Simulation summary

r2SCAN predicts that Sr<sub>2</sub>ZrO<sub>4</sub> (Pbca) has an energy of formation of -3.4 eV/atom.
Experimentally, CdSO4 (Pmn21) has a formation enthalpy of -926.17 kJ/mol (298 K). rev-vdW-DF2 gives alpha-CdSO4 an energy of formation of -1.4 eV/atom.
r2SCAN predicts that Sr<sub>6</sub>AgInN<sub>2</sub> (P-6m2) has an energy of formation of -0.6 eV/atom.
r2SCAN gives UMoB<sub>2</sub> (Pnma) an energy of formation of -0.4 eV/atom.
r2SCAN gives CsZn(CO3)F (P3) an energy of formation of -2.0 eV/atom.
r2SCAN+rVV10 predicts that Tl<sub>4</sub>BaV<sub>2</sub>O<sub>8</sub> (I4<sub>1</sub>/a) has an energy of formation of -2.1 eV/atom.
r2SCAN+rVV10 predicts that Sn2SeI2 (R-3m) has an energy of formation of -0.5 eV/atom.
r2SCAN gives NaBaNiGa (Cmcm) an energy of formation of -0.2 eV/atom.
r2SCAN predicts that YTcGeSi (Cmcm) has an energy of formation of -0.7 eV/atom.
vdW-DF3-opt2 gives MgSn<sub>3</sub>Te<sub>4</sub> (I4/mmm) an energy of formation of -0.4 eV/atom.
r2SCAN+rVV10 gives K<sub>3</sub>Al<sub>2</sub>As<sub>3</sub> (P2<sub>1</sub>/m) an energy of formation of -0.7 eV/atom.
Experiment gives W2B (tetragonal C16 CuAl2-type, I4/mcm) a formation enthalpy of -65.3 kJ/mol, or -0.226 eV/atom (298 K). r2SCAN predicts that W<sub>2</sub>B (I4/m) has an energy of formation of -0.3 eV/atom.
HSE06 gives CsHgF (P4/nmm) an energy of formation of -1.7 eV/atom.
r2SCAN gives KHgSnF<sub>6</sub> (P-1) an energy of formation of -2.5 eV/atom.
r2SCAN+rVV10 predicts that Nb<sub>2</sub>BS MAX phase has an energy of formation of -1.0 eV/atom.
r2SCAN gives SrPbTi<sub>2</sub>O<sub>6</sub> (Imm2) an energy of formation of -3.0 eV/atom.
r2SCAN predicts that LaMgPd (P-62m) has an energy of formation of -0.7 eV/atom.
r2SCAN gives Li<sub>2</sub>BaGeO<sub>4</sub> (P3<sub>1</sub>21) an energy of formation of -2.4 eV/atom.
r2SCAN+rVV10 gives Zn<sub>2</sub>I<sub>3</sub>Cl (C2) an energy of formation of -0.8 eV/atom.
r2SCAN predicts that Sc<sub>16</sub>O<sub>21</sub> (P-1) has an energy of formation of -3.6 eV/atom.
r2SCAN predicts that HfRe<sub>2</sub>O<sub>9</sub> (P-4m2) has an energy of formation of -2.2 eV/atom.
r2SCAN predicts that BaInGaH (P3m1) has an energy of formation of -0.5 eV/atom.
Experimentally, TlI (rhomb, Cmcm) has a formation enthalpy of -123.7 kJ/mol (298 K). r2SCAN+rVV10 predicts that TlI (Fm-3m) has an energy of formation of -0.7 eV/atom.
r2SCAN+rVV10 predicts that AcAuSb<sub>2</sub> (P4/nmm) has an energy of formation of -0.8 eV/atom.